crystal	symmetry	system	method	remark	E_surf [J/m²]	experiment
stishovite (SiO2)	P42/mnm, No. 136	(101)-oriented surface, 6.8 Å thin film	non-SCC DFTB (tight binding)	-	1.84	SiO2 (amorphous): mean surface energy 0.26 J/m² (siloxane (Si-O-Si) surface)
Pb2SnCd2S5 (11-20) surface	R3m, No. 160	8.0 Å thin film	DFT-LDA	doubtful: it includes the strain energy of another functional's geometry	0.50	-